First-principles data

* the gas-phase ion-pair formation e⁻ + YCl2(NCO) → YCl(NCO)⁺ + Cl⁻ + e⁻: PBE0-D3(BJ)//ωB97X-D3(BJ) (remark: not checked against measurements) minimum energy thermochemically required for the reaction at 0 K 8.16 eV
* the gas-phase dissociative ionization e⁻ + CuClBr → CuBr⁺ + Cl + 2 e⁻: B2GP-PLYP-D3(BJ)//ωB97X-D3(BJ) (remark: not checked against measurements; the double hybrid and the other functionals disagree) minimum energy thermochemically required for the reaction at 0 K 11.34 eV
* gas-phase dissociative ionization e⁻ + FeCpMe(CO) → FeCp(CO)⁺ + CH3 + 2 e⁻: ωB97M-V//ωB97X-D3(BJ) (remark: not checked against measurements; a ground state's spin is unsure) minimum energy thermochemically required for the reaction at 0 K 8.83 eV
* gas-phase dissociative ionization e⁻ + Hhfac → CF3CCHC(O)CF3⁺ (rearranged) + OH + 2 e⁻, parent molecule: hexafluoroacetylacetone (enol): PBE0-D3(BJ)//ωB97X-D3(BJ) minimum energy thermochemically required for the reaction at 0 K 13.56 eV
* gas-phase dissociative electron attachment e⁻ + Ta(O)Me2 → TaMe2⁻ + O: ωB97M-V//ωB97X-D3(BJ) (remark: not checked against measurements; a ground state's spin is unsure) minimum energy thermochemically required for the reaction at 0 K 7.68 eV
* F-atom loss on electron ionization of gaseous GeF3(OH) (products: GeF2(OH)⁺ + F + 2 e⁻): B2GP-PLYP-D3(BJ)//ωB97X-D3(BJ) (remark: not checked against measurements) minimum energy thermochemically required for the reaction at 0 K 14.53 eV
* F-atom loss on electron ionization of gaseous PdOF (products: PdO⁺ + F + 2 e⁻): ωB97M-V//ωB97X-D3(BJ) (remark: not checked against measurements) minimum energy thermochemically required for the reaction at 0 K 12.50 eV
* process SiH2ClI(g) + e⁻ → SiH2Cl(g) + I⁺(g) + 2e⁻: CCSD(T)//ωB97X-D3(BJ) (remark: not checked against measurements) minimum energy thermochemically required for the reaction at 0 K 13.37 eV
* dissociative electron capture by gaseous CFClBrI to give CFClI⁻ and atomic bromine: r2SCAN-D4//ωB97X-D3(BJ) (remark: not checked against measurements) minimum energy thermochemically required for the reaction at 0 K 0.09 eV
* gas-phase dissociative electron attachment e⁻ + [Al(NMe2)3]2 → Al(NMe2)3⁻ + Al(NMe2)3: r2SCAN-D4//ωB97X-D3(BJ) (remark: not checked against measurements) minimum energy thermochemically required for the reaction at 0 K 2.00 eV
* the gas-phase dissociative electron attachment e⁻ + GaF3 → GaF2 + F⁻: ωB97M-V//ωB97X-D3(BJ) (remark: not checked against measurements) minimum energy thermochemically required for the reaction at 0 K 1.74 eV
* gas-phase dissociative ionization e⁻ + Sn(tBu) → Sn⁺ + tBu + 2 e⁻: CCSD(T)//ωB97X-D3(BJ) (remark: not checked against measurements) minimum energy thermochemically required for the reaction at 0 K 8.97 eV
* gas-phase dipolar dissociation e⁻ + RuCl2(CO)2 → RuCl2(CO)⁻ + CO⁺ + e⁻: B2GP-PLYP-D3(BJ)//ωB97X-D3(BJ) (remark: not checked against measurements) minimum energy thermochemically required for the reaction at 0 K 12.49 eV
* gas-phase dissociative ionization e⁻ + GeMe2Br2 → GeMeBr2⁺ + CH3 + 2 e⁻: PBE0-D3(BJ)//ωB97X-D3(BJ) (remark: not checked against measurements) minimum energy thermochemically required for the reaction at 0 K 10.68 eV
* F-atom loss on electron ionization of gaseous VF5 (products: VF4⁺ + F + 2 e⁻): PBE0-D3(BJ)//ωB97X-D3(BJ) (remark: not checked against measurements) minimum energy thermochemically required for the reaction at 0 K 13.08 eV
* the gas-phase dissociative ionization e⁻ + HfCl4(thf) → HfCl3(thf)⁺ + Cl + 2 e⁻, thf: tetrahydrofuran: PBE0-D3(BJ)//ωB97X-D3(BJ) (remark: not checked against measurements) minimum energy thermochemically required for the reaction at 0 K 10.43 eV
* the gas-phase dissociative electron attachment e⁻ + LiMe → Li + CH3⁻: ωB97M-V//ωB97X-D3(BJ) (remark: not checked against measurements) minimum energy thermochemically required for the reaction at 0 K 2.07 eV
* gas-phase dissociative electron attachment e⁻ + W(OMe) → W⁻ + OCH3: B2GP-PLYP-D3(BJ)//ωB97X-D3(BJ) (remark: not checked against measurements; includes a large, rough spin-orbit shift; a ground state's spin is unsure) minimum energy thermochemically required for the reaction at 0 K 3.22 eV
* gas-phase ion-pair formation e⁻ + ZnMe(NHMe) → Zn(NHMe)⁺ + CH3⁻ + e⁻: r2SCAN-D4//ωB97X-D3(BJ) (remark: not checked against measurements; a ground state's spin is unsure) minimum energy thermochemically required for the reaction at 0 K 10.81 eV
* gas-phase ion-pair formation e⁻ + GeH2(PMe3) → GeH2⁻ + PMe3⁺ + e⁻: B2GP-PLYP-D3(BJ)//ωB97X-D3(BJ) (remark: not checked against measurements) minimum energy thermochemically required for the reaction at 0 K 8.19 eV
* gas-phase electron-impact dissociative ionization ZnS + e⁻ → S⁺ + Zn + 2e⁻: r2SCAN-D4//ωB97X-D3(BJ) (remark: not checked against measurements) minimum energy thermochemically required for the reaction at 0 K 11.91 eV
* the gas-phase dissociative ionization e⁻ + MoCl5(NH2) → MoCl5 + NH2⁺ + 2 e⁻: ωB97M-V//ωB97X-D3(BJ) (remark: not checked against measurements) minimum energy thermochemically required for the reaction at 0 K 12.34 eV
* the gas-phase dissociative ionization e⁻ + CF3OH → CF3⁺ + OH + 2 e⁻, parent molecule: trifluoromethanol: B2GP-PLYP-D3(BJ)//ωB97X-D3(BJ) (remark: this method's mean absolute error is over its lab check's limit) minimum energy thermochemically required for the reaction at 0 K 13.81 eV
* process GaHF(g) + e⁻ → GaF(g) + H⁺(g) + 2e⁻: PBE0-D3(BJ)//ωB97X-D3(BJ) (remark: not checked against measurements) minimum energy thermochemically required for the reaction at 0 K 14.49 eV